According to HSEsol, B2 FeCo (under biaxial strain of +3% in the (110) plane) has a magnetic moment of 2.49 μB/atom. Measurements on unstrained FeCo (Pm-3m) find a saturation moment per atom of 2.42 μB (ordered alloy).